* β-tridymite silicon(IV) oxide (space group P63/mmc), (11-20) biaxial strain, ε = -3%: LAK electron effective mass 0.60 m_e; vs observed: SiO2 (amorphous): electron mass = 0.5 m_e (film, tunnelling effective mass, thermally grown thin oxide, Fowler-Nordheim tunnelling)
* Y3GaN4 (space group R-3m): DFT-r2SCAN volume 13.3 Å³ per atom
* TaSi3C4 (space group P3m1), +3% [11-20] uniaxial strain: WC density of states within about 0.4 eV of the Fermi energy 0.153 states/eV per atom
* ScAl2B5As8 (space group Cm): PET-OMAD-S (machine-learned potential) lowest zone-centre optic mode frequency (negative when imaginary) 71.86 cm-1
* W2Mo2Ru3Rh (space group Pm), -2.4% uniaxial strain along [100]: DFT-r2SCAN d_max from Mo to its first coordination shell 2.789 angstrom, mean strain normal to the load axis 0.842 %
* TiTaGeSi3 (space group C222): PET-OMat-S (machine-learned potential) shear modulus (VRH average) 108.3 GPa, Hill Young's modulus EH 263.2 GPa
* romarchite (tin(II) oxide): rVV10 elastic tensor component C33 33.20 GPa, elastic tensor component C44 23.55 GPa
* Li2CaTa2O7 (space group I4/mmm), keeping the Li2SrTa2O7 lattice: DFT-PBE electron effective mass 0.44 m_e
* fcc platinum: DFT-PBEsol K0 291 GPa; vs observed: bulk modulus = 278 GPa (compressibility)
* GeSiO4 (space group Cmmm): DFT (LDA) lowest zone-centre optic mode frequency (negative when imaginary) 181.2 cm-1, average high-frequency dielectric constant 3.842
* MoTiTe4 (space group P4/mmm), +1.5% biaxial strain in the (001) plane: DFT-PBEsol out-of-plane strain ε⊥ for the (001) orientation -1.873 %
* La2YAlO6 (space group P4/mmm): DFT-r2SCAN (remark: doubtful: it includes the strain energy of another functional's geometry) E_f -3.37 eV per atom
* brookite TiO2 (space group Pbca), +1.6% biaxial strain in the (010) plane: DFT-PBEsol theoretical smallest direct gap 2.255 eV; vs observed: unstrained TiO2 (brookite, Pbca): band gap = 3.0 eV
* Ba2FeVO6 (space group Pmm2), (100) biaxial strain, ε = -4.5%: DFT-PBEsol volume 11.5 Å³ per atom
* rubidium iodide (RbI) (space group Fm-3m), keeping the KI lattice: DFT-r2SCAN electron effective mass 0.32 m_e; vs observed: unstrained RbI (Fm-3m): electron mass = 0.72 m_e (polaron mass, low temperature, cyclotron resonance)
* dibismuth triselenide (Bi2Se3), 2D sheet: DFT-r2SCAN average in-plane Young's modulus Y2D 26.96 N/m